Computed values

[PBEsol] Y2Ag2SeS3 in Cm: ΔH_f = -1.33 eV/atom
[PBEsol] Mg6TiO8 in Fm-3m, cubic: ΔH_f = -2.88 eV/atom
[PET-OMat-S (machine-learned potential)] HfZr3In2 in P-3m1, trigonal: ΔH_f = -0.22 eV/atom
[r2SCAN+rVV10] Si3Ge3N8 in R-3m, rhombohedral: ΔH_f = -0.70 eV/atom
[HSE06] NbCoSi in P-62m, hexagonal (remark: doubtful: it includes the strain energy of another functional's geometry): ΔH_f = -0.47 eV/atom
[PET-OMAD-S (machine-learned potential)] Cd3Pt4Li in I4/mmm, tetragonal: ΔH_f = -0.36 eV/atom
[PBEsol] Ca2CdO3 in Immm, orthorhombic: ΔH_f = -2.43 eV/atom
[PBEsol] ZrSn2C3 in Imm2, orthorhombic: ΔH_f = 0.51 eV/atom